Computed values

With r2SCAN+rVV10, we obtain for AsTe₄I (space group P3m1, no. 156) a density of 5.98 g/cm³, an energy above competing phases of 51 meV/atom and a cohesive energy of 2.43 eV/atom.
With r2SCAN+rVV10, we obtain for LiGeBO₄ (space group R3̄, no. 148) a density of 3.72 g/cm³ and a cohesive energy of 5.53 eV/atom.
Calculations on V₂Te₄O₁₃ (space group P2₁/c, no. 14) with r2SCAN+D4 yield a density of 4.84 g/cm³ and an energy above competing phases of 10 meV/atom.
Calculations on RuPdBe₂ (space group Fm3̄m, no. 225) with r²SCAN yield a density of 8.61 g/cm³ and a states at Fermi level of 0.45 per eV per atom.